First-principles data

Within DFT (PBEsol), S replacing Si at the (114)[1-10] STGB in C11b WSi2 (areal solute density 1/0.82 nm⁻²) (remark: not checked against measurements) is found to have a Rice-Wang embrittlement energy per solute atom, signed negative for embrittlers and positive for cohesion enhancers, solute not redistributed after cleavage of -1.29 eV.
an O atom in an interstitial site at the Σ5 (210) symmetric tilt grain boundary with tilt axis [001] in fluorite NiSi2 (areal solute density 1/1.30 nm⁻²) was studied in DFT (PBEsol) (remark: not checked against measurements; the cut leaves faces that lie above the crystal's plain ones), where its change in ideal work of separation per segregant atom, Rice-Wang thermodynamic model, segregant at its most favourable site on either fracture surface (negative if embrittling) equals -1.22 eV.
Cu_Al at the Σ3 (111)[1-10] STGB in CsCl-type IrAl (areal solute density 1/0.62 nm⁻²) was studied in DFT (r2SCAN) (remark: not checked against measurements; the fracture surfaces are metastable), where its Rice-Wang embrittlement energy per solute atom, signed negative for embrittlers and positive for cohesion enhancers, solute not redistributed after cleavage equals 0.34 eV, its areal change in separation energy caused by the solute, with no solute rearrangement to other sites on the fracture surface equals 0.09 J m⁻² and its free-surface segregation energy ΔE_seg^FS in IrAl, relative to the solute on a substitutional bulk site, with the solute where cleavage leaves it (negative = segregation favored) equals 1.10 eV.
Ag solute atom at the [001] symmetric tilt Σ5 (210) grain boundary in face-centred cubic Cu (areal solute density 1/0.86 nm⁻²) was studied in DFT (r2SCAN) (remark: only its sign was checked against measurements), where its change in ideal work of separation per segregant atom, Rice-Wang thermodynamic model, segregant at its most favourable site on either fracture surface (negative if embrittling) equals -0.26 eV and its Δ(2γ_int), solute at its most stable site on either fracture surface equals -0.05 J m⁻².
Within DFT (r2SCAN), an atom of silicon replacing scandium at the coincidence interface joining the (111) face of Al3Sc to the (0001) face of titanium (one solute atom per 0.87 nm², with Ti strained -1.6% and -1.6% to fit a 1:4 surface-cell match at 0° rotation) (remark: this method missed its lab check; an idealized interface, with no sites tried inside the Ti; the conductor would break within itself first) is found to have a ΔW_sep per solute atom (Rice-Wang), solute on the Al3Sc fracture surface, negative for embrittlement of 1.03 eV and a solute-induced change in the work of separation per unit area, with the solute left on the Al3Sc fracture surface of 0.19 J m⁻².
Ru-doped Σ11 (113)[1-10] symmetric tilt grain boundary in fcc Rh (areal solute density 1/0.84 nm⁻²) was studied in DFT (PBEsol) (remark: only its sign in r2SCAN was checked against measurements), where its change in ideal work of separation per segregant atom, Rice-Wang thermodynamic model, segregant at its most favourable site on either fracture surface (negative if embrittling) equals 0.00 eV.
Within RPBE, interfacial S in the Ir(111)/N-TiN(111) coincidence interface (N-terminated TiN) (Γ = 1/1.02 atoms/nm², 16:13 interface supercell, twisted by 13.9°, TiN lattice strained 0.8% and 0.8%) (remark: the same calculation in r2SCAN missed its lab check; an idealized interface, with no sites tried inside the TiN) is found to have a ΔW_sep per solute atom (Rice-Wang), solute on the TiN fracture surface, negative for embrittlement of 0.31 eV.
C in the symmetric tilt Σ3(112)/[1-10] GB of fcc Ir (areal solute density 1/0.72 nm⁻²) was studied in DFT (r2SCAN) (remark: only its sign was checked against measurements), where its change in ideal work of separation per segregant atom, Rice-Wang thermodynamic model, segregant at its most favourable site on either fracture surface (negative if embrittling) equals -1.51 eV and its Δ(2γ_int), solute at its most stable site on either fracture surface equals -0.33 J m⁻².
Within RPBE, H at the coincidence interface of Mo(001) with TiN(001) (one solute atom per 0.79 nm², matched at 8:9 surface cells, rotated by 45°, TiN strained by -0.7% and -0.7%) (remark: the same calculation in r2SCAN missed its lab check; an idealized interface, with no sites tried inside the TiN) is found to have a ΔW_sep per solute atom (Rice-Wang), solute on the TiN fracture surface, negative for embrittlement of 0.37 eV.
Within RPBE, H at a Σ = 13 (510)[001] symmetric tilt GB in body-centred cubic Mo (areal solute density 1/0.76 nm⁻²) (remark: only its sign in r2SCAN was checked against measurements) is found to have a change in ideal work of separation per segregant atom, Rice-Wang thermodynamic model, segregant at its most favourable site on either fracture surface (negative if embrittling) of -0.39 eV.
Th dopant at the coincidence-site-lattice interface between Ir(111) and two stacked graphene sheets (solute coverage of one atom per 0.83 nm², surface unit cells matched 13:16, relative rotation 13.9°, -0.5% and -0.5% strain on graphene) was studied in r²SCAN+rVV10 (remark: the same calculation in r2SCAN missed its lab check; an idealized interface, with no sites tried inside the graphene), where its change in work of separation per solute atom (Rice-Wang model, solute left on the graphene surface, negative for embrittlement) equals 8.36 eV and its change in the work of separation per area (solute on the graphene fracture surface) equals 1.62 J/m².
Within DFT (r2SCAN), S on a Ru site at the Σ9 (221)[1-10] symmetric tilt grain boundary of CsCl-structured RuAl (areal solute density 1/0.80 nm⁻²) (remark: not checked against measurements) is found to have a change in ideal work of separation per segregant atom, Rice-Wang thermodynamic model, segregant at its most favourable site on either fracture surface (negative if embrittling) of -2.51 eV, a Δ(2γ_int), solute at its most stable site on either fracture surface of -0.50 J m⁻² and a free-surface segregation energy ΔE_seg^FS in RuAl, relative to the solute on a substitutional bulk site, for the most stable site on either fracture surface (negative = segregation favored) of -4.42 eV.
carbon interstitial at the coincident-site interface joining NiAl(110) to the O-terminated α-quartz-type SiO2(0001) face (Γ = 1/1.74 atoms/nm², 15:8 interface supercell, twisted by 30°, SiO2 lattice strained 2.9% and 0.8%) was studied in DFT (r2SCAN) (remark: this method missed its lab check; an idealized interface, with no sites tried inside the SiO2; the partner has distorted; the conductor would break within itself first; the fracture surfaces are metastable; the bare oxygen-rich face may have a lower form), where its ΔW_sep per solute atom (Rice-Wang), solute on the NiAl fracture surface, negative for embrittlement equals -0.27 eV and its solute-induced change in the work of separation per unit area, with the solute left on the NiAl fracture surface equals -0.02 J m⁻².
interstitial H at the metastable form of the coincidence interface of Al-terminated θ-CuAl2(001) with Ta-terminated WC-type TaN(0001) (Γ = 1/1.08 atoms/nm², 3:15 interface supercell, twisted by 15°, TaN lattice strained 0.1% and -3.7%) was studied in DFT (r2SCAN) (remark: this method missed its lab check; an idealized interface, with no sites tried inside the TaN; the clean interface may be only metastable; the fracture surfaces are metastable; the host has moments that may be an artifact; the conductor would break within itself first), where its ΔW_sep per solute atom (Rice-Wang), solute on the CuAl2 fracture surface, negative for embrittlement equals -0.25 eV and its solute-induced change in the work of separation per unit area, with the solute left on the CuAl2 fracture surface equals -0.04 J m⁻².
an interstitial F solute at the [001] Σ5 (210) symmetric tilt grain boundary in L1₂-structured Al3Sc (areal solute density 1/1.12 nm⁻²) was studied in DFT (PBEsol) (remark: not checked against measurements), where its Rice-Wang embrittlement energy per solute atom, signed negative for embrittlers and positive for cohesion enhancers, solute not redistributed after cleavage equals -0.66 eV.
Cl substituting for Al at the Σ5 (310)[001] symmetric tilt grain boundary in CsCl-type NiAl (one solute atom per 0.78 nm²) was studied in RPBE (remark: not checked against measurements; a lower, rearranged form isn't counted), where its Rice-Wang embrittlement energy per solute atom, signed negative for embrittlers and positive for cohesion enhancers, solute not redistributed after cleavage equals -2.88 eV.
Cl at the Mo(110)/TaN(0001) coincidence interface with N-terminated WC-type TaN (Γ = 1/1.05 atoms/nm², 15:14 interface supercell, twisted by 0.4°, TaN lattice strained 1.4% and -0.7%) was studied in DFT (r2SCAN) (remark: this method missed its lab check; an idealized interface, with no sites tried inside the TaN; the fracture surfaces are metastable; the host has moments that may be an artifact), where its Rice-Wang ΔW_sep per solute, solute retained on the cleaved Mo surface (< 0 embrittling) equals -5.20 eV and its areal change in interface separation energy caused by the solute, solute left on the Mo surface equals -0.79 J m⁻².
interstitial H at the coincidence interface of NiAl(110) with two sheets of graphene (solute coverage of one atom per 1.04 nm², surface unit cells matched 9:20, relative rotation 30°, 0.8% and -1.2% strain on graphene) was studied in rev-vdW-DF2 (remark: the same calculation in r2SCAN missed its lab check; an idealized interface, with no sites tried inside the graphene), where its ΔW_sep per solute atom (Rice-Wang), solute on the NiAl fracture surface, negative for embrittlement equals 0.01 eV.
the interfacial oxygen interstitial in coincidence-matched C54-TiSi2(001)/TiN(111) with the TiN slab terminated by Ti (interfacial area of 1.38 nm² per solute, 7:19 surface-cell matching, rotated 4.2°, strains of -3.1% and -3.6% applied to TiN, a the shortest and c the longest lattice axis) was studied in RPBE (remark: the same calculation in r2SCAN missed its lab check; an idealized interface, with no sites tried inside the TiN; the host has moments that may be an artifact; the interface was relaxed in a higher electronic state; the conductor would break within itself first), where its ΔW_sep per solute atom (Rice-Wang), solute on the TiN fracture surface, negative for embrittlement equals -1.82 eV.
Within RPBE, interstitial H at the coincidence interface of Si-terminated CoSi2(111) with β-Si3N4(0001) (Γ = 1/0.49 atoms/nm², 4:1 interface supercell, twisted by 0°, Si3N4 lattice strained -1.2% and -1.2%) (remark: the same calculation in r2SCAN missed its lab check; an idealized interface, with no sites tried inside the Si3N4; the fracture surfaces are metastable; includes a transfer of charge that parted faces wouldn't have) is found to have a ΔW_sep per solute atom (Rice-Wang), solute on the Si3N4 fracture surface, negative for embrittlement of -0.51 eV.
Within RPBE, Sn on the Si site at the (110) twin boundary in MnP-type NiSi (areal solute density 1/0.68 nm⁻²) (remark: not checked against measurements; the fracture surfaces are metastable) is found to have a Rice-Wang embrittlement energy per solute atom, signed negative for embrittlers and positive for cohesion enhancers, solute not redistributed after cleavage of -1.35 eV.
Within DFT (r2SCAN), interstitial O at the coincidence interface of RuAl(110) with Ta-terminated WC-type TaN(0001) (one solute atom per 1.51 nm², matched at 6:10 surface cells, rotated by 24.7°, TaN strained by 1.6% and -0.5%) (remark: this method missed its lab check; an idealized interface, with no sites tried inside the TaN; its electronic state is unsure; the host has moments that may be an artifact; the conductor would break within itself first) is found to have a ΔW_sep per solute atom (Rice-Wang), solute on the TaN fracture surface, negative for embrittlement of -3.04 eV and a solute-induced change in the work of separation per unit area, with the solute left on the TaN fracture surface of -0.32 J m⁻².
Within RPBE, Si-doped Σ11 (113)[1-10] symmetric tilt grain boundary in fcc Al (areal solute density 1/0.93 nm⁻²) (remark: only its sign in r2SCAN was checked against measurements) is found to have a Rice-Wang embrittlement energy per solute atom, signed negative for embrittlers and positive for cohesion enhancers, solute not redistributed after cleavage of -0.21 eV.
Within DFT (r2SCAN), Zn at the coincidence interface of Cu(111) with N-terminated WC-type TaN(0001) (one solute atom per 0.66 nm², matched at 4:3 surface cells, rotated by 30°, TaN strained by -0.6% and -0.6%) (remark: this method missed its lab check; an idealized interface, with no sites tried inside the TaN; the fracture surfaces are metastable) is found to have a ΔW_sep per solute atom (Rice-Wang), solute on the TaN fracture surface, negative for embrittlement of 0.20 eV and a solute-induced change in the work of separation per unit area, with the solute left on the TaN fracture surface of 0.05 J m⁻².
Within RPBE, Ag-segregated Cu(111)/wz-AlN(000-1) coincidence interface, N-terminated (Γ = 1/0.72 atoms/nm², 13:9 interface supercell, twisted by 13.9°, AlN lattice strained -2.2% and -2.2%) (remark: the same calculation in r2SCAN missed its lab check; an idealized interface, with no sites tried inside the AlN; the fracture surfaces are metastable; the conductor would break within itself first) is found to have a Rice-Wang ΔW_sep per solute, solute retained on the cleaved Cu surface (< 0 embrittling) of -0.54 eV.
interstitial O at the coincidence interface of B20 CoSi(001) with bcc Ta(110) (one solute atom per 1.15 nm², matched at 6:15 surface cells, rotated by 1°, Ta strained by 2.7% and -3.2%) was studied in RPBE (remark: the same calculation in r2SCAN missed its lab check; an idealized interface, with no sites tried inside the Ta; the interface was relaxed in a higher electronic state; the host has moments that may be an artifact; the conductor would break within itself first), where its ΔW_sep per solute atom (Rice-Wang), solute on the CoSi fracture surface, negative for embrittlement equals 0.85 eV.
In at the (10-11)[1-210] symmetric tilt grain boundary of hcp Ru (areal solute density 1/0.66 nm⁻²) was studied in DFT (r2SCAN) (remark: only its sign was checked against measurements), where its Rice-Wang embrittlement energy per solute atom, signed negative for embrittlers and positive for cohesion enhancers, solute not redistributed after cleavage equals -1.93 eV and its areal change in separation energy caused by the solute, with no solute rearrangement to other sites on the fracture surface equals -0.47 J m⁻².
Within DFT (PBEsol), interstitial O at the Σ3 (111)[1-10] symmetric tilt grain boundary in CsCl-type RhAl (one solute atom per 0.61 nm²) (remark: not checked against measurements; the fracture surfaces are metastable) is found to have a change in ideal work of separation per segregant atom, Rice-Wang thermodynamic model, segregant at its most favourable site on either fracture surface (negative if embrittling) of -1.92 eV.
Within RPBE, interfacial Si in the Cu(111)/N-TiN(111) coincidence interface (N-terminated TiN) (Γ = 1/0.66 atoms/nm², 4:3 interface supercell, twisted by 30°, TiN lattice strained -2.4% and -2.4%) (remark: the same calculation in r2SCAN missed its lab check; an idealized interface, with no sites tried inside the TiN) is found to have a ΔW_sep per solute atom (Rice-Wang), solute on the TiN fracture surface, negative for embrittlement of -0.92 eV.
S substituting for Si at the coincidence interface of tetragonal WSi2(110) with Ta-terminated WC-type TaN(0001) (one solute atom per 0.71 nm², matched at 4:9 surface cells, rotated by 0.2°, TaN strained by 3.1% and 2.3%) was studied in DFT (PBEsol) (remark: the same calculation in r2SCAN missed its lab check; an idealized interface, with no sites tried inside the TaN; the conductor would break within itself first), where its ΔW_sep per solute atom (Rice-Wang), solute on the TaN fracture surface, negative for embrittlement equals -3.07 eV.
S substituting for Si at the coincidence interface of Si-terminated CoSi2(111) with N-terminated wurtzite AlN(000-1) (Γ = 1/1.10 atoms/nm², 9:13 interface supercell, twisted by 13.9°, AlN lattice strained 0.7% and 0.7%) was studied in DFT (r2SCAN) (remark: this method missed its lab check; an idealized interface, with no sites tried inside the AlN; the conductor would break within itself first), where its ΔW_sep per solute atom (Rice-Wang), solute on the CoSi2 fracture surface, negative for embrittlement equals -1.33 eV and its solute-induced change in the work of separation per unit area, with the solute left on the CoSi2 fracture surface equals -0.19 J m⁻².
interstitial fluorine at the (114)/[1-10] symmetric tilt boundary in MoSi2 (C11b structure) (areal solute density 1/0.81 nm⁻²) was studied in RPBE (remark: not checked against measurements; the fracture surfaces are metastable), where its change in ideal work of separation per segregant atom, Rice-Wang thermodynamic model, segregant at its most favourable site on either fracture surface (negative if embrittling) equals -3.67 eV.